| compound | symmetry | case | method | remark | ΔEf [eV] | observed |
|---|---|---|---|---|---|---|
| B2 CoFe | Pm-3m | neutral Co-on-Fe antisite, 32-atom cell, Fe-rich | DFT-PBE | - | 0.51 | - |
| ordered Ga₀.₂Al₀.₈As₀.₆Sb₀.₄ | Cm | neutral Al vacancy (next to 2 As and 2 Sb), 30-site supercell, all Δμ = 0 relative to the elemental phases | PET-MAD-S 1.6 (machine-learned potential) | - | 3.04 | - |
| ordered Ga₀.₅Al₀.₅N | P3m1 | neutral antisite Al on the Ga sublattice, 36-site supercell, all Δμ = 0 relative to the elemental phases | DFT-PBEsol | - | -1.81 | - |
| HfSiC₂ | P6₃mc | neutral antisite Si on the C sublattice (next to 3 Hf and 1 Si), 32-site supercell, all Δμ = 0 relative to the elemental phases | DFT-PBEsol | - | 4.22 | - |
| ZrSSe | - | neutral Se vacancy in a sheet, 36-site supercell, all Δμ = 0 relative to the elemental phases | DFT-r2SCAN | - | 3.02 | - |
| Ru2B3 | P63/mmc | neutral B vacancy (3-fold site), 40-atom cell, Ru-rich | PET-MAD-S 1.6 (machine-learned potential) | - | 0.83 | - |
| rhombohedral Sb | - | neutral Sb vacancy, 32-site supercell, all Δμ = 0 relative to the elemental phases | PBE+D4 | doubtful: it includes the strain energy of another functional's geometry | 1.85 | Sb (rhombohedral, R-3m): vacancy formation energy = 1.4 eV |
| SnGe5Se6 | Pm | neutral Ge vacancy (site 3 of 3), 24-atom cell, from the pure elements | optB86b-vdW | doubtful: it includes the strain energy of another functional's geometry | 0.58 | - |
| chalcopyrite CdSnAs₂ | I4̄2d | neutral Cd vacancy, 32-site supercell, all Δμ = 0 relative to the elemental phases | PET-MAD-S 1.6 (machine-learned potential) | - | 2.22 | - |
| ordered ZrS₀.₅Se₁.₅ | Cm | neutral Zr vacancy (next to 2 S and 4 Se), 36-site supercell, all Δμ = 0 relative to the elemental phases | rev-vdW-DF2 | doubtful: the cell, or its vacuum, may be too small for this result | 7.27 | - |
| ordered SnS₀.₅Se₀.₅ | R3̄m | neutral S vacancy, 28-site supercell, all Δμ = 0 relative to the elemental phases | DFT (LDA) | doubtful: it includes the strain energy of another functional's geometry | 2.52 | - |
| MgZnSe2 | P3m1 | neutral Zn vacancy (site 1 of 3), 36-atom cell, from the pure elements | MACE-MPA-0+D3(BJ) (machine-learned potential) | - | 3.14 | - |
| Sc2InAlN4 | Pmm2 | neutral In vacancy, 32-atom cell, from the pure elements | vdW-DF2 | doubtful: it includes the strain energy of another functional's geometry | 2.22 | - |
| ordered In₀.₅Ga₀.₅P₀.₅As₀.₅ | P1 | neutral interstitial Ga, 24-site supercell, all Δμ = 0 relative to the elemental phases | DFT-PBE | doubtful: it includes the strain energy of another functional's geometry | 2.46 | - |
| CuTe₂ | Pa3̄ | neutral antisite Cu on the Te sublattice, 24-atom cell, Te-rich growth conditions | PET-MAD-S 1.6 (machine-learned potential) | - | 1.03 | - |
| In3Ga2Sb2As3 | Cm | neutral In-on-Ga antisite (next to 1 As and 3 Sb), 30-atom cell, from the pure elements | DFT-PBE | - | 0.23 | - |